Simulation summary

When perovskite BaTiO3 with 4 La for Ba and 4 Ga for Ti in 8 formula units (one quasi-random cell, stress-free, space group Cc) is calculated with r2SCAN+rVV10 (remark: not checked against measurements), the mean bond length of Ga is 1.990 Å, the shortest bond of Ga is 1.958 Å, the effective coordination number of Ga is 6, the largest displacement of Ga from its ideal site is 0.02 Å and the largest displacement of O from its ideal site is 0.25 Å.